Computed values

AgInMgSe3 (Cm) / r2SCAN+rVV10 / largest eigenvalue of κ_lat (r2SCAN, phonon BTE, T = 300 K) 1.52 W/(m·K)
AgBaFTe (P4/nmm) / HSE06 hybrid DFT / computed minimum direct band gap 2.52 eV
Sr2As2O7 (C2/m), (110) surface / r2SCAN meta-GGA / valence band maximum below the vacuum level 6.34 eV
γ-molybdenum monocarbide (P-6m2) / r2SCAN meta-GGA / phonon-limited resistivity at 300 K along the most conductive direction (r2SCAN, with any spin-orbit correction) 7.78 μΩ cm
sphene (calcium titanosilicate) (C2/c) / r2SCAN+rVV10 / pressure coefficient of the mean refractive index 0.71 10⁻³ per GPa / maximum stress-optic constant C 8.20 per TPa / maximum acousto-optical figure of merit n⁶p²/(ρv³) for longitudinal sound waves 0.35 10⁻¹⁵ s³/kg / highest value of the Brillouin figure n⁷p²/(ρv) 71.1 10⁻⁹ m² s/kg
GeNiPt2 (Fmmm) / r2SCAN meta-GGA / density 15.61 g/cm3 / E_hull (compound itself excluded from the hull) 16 meV/atom / crystal binding energy relative to isolated atoms 5.29 eV atom⁻¹ / total DOS at the Fermi energy 0.25 per eV per atom
Ba2O13Tm2Zn8 (Cm) / HSE06 hybrid DFT (remark: 4f moments left out) / net spin moment 0.00 μB per atom
SrTi2O5 (Pmmn) / HSE06 hybrid DFT / computed bandgap 4.94 eV
cadmium metagermanate ilmenite / a model fitted to full electron-phonon transport (PBEsol, on bands fitted to HSE06's) / optimal orientation-averaged p-type S²σ from a model fitted to full e-ph matrix elements 11 μW/(cm K²)
ullmannite-type NiSbSe / r2SCAN+rVV10 / net spin moment 0.00 μB per atom
As2NdPd4 (P42/mnm) / r2SCAN meta-GGA / elastic shear modulus 44 GPa / E-modulus 119 GPa
CuNiS2 (Cmc21) / r2SCAN meta-GGA / formation enthalpy -0.37 eV atom⁻¹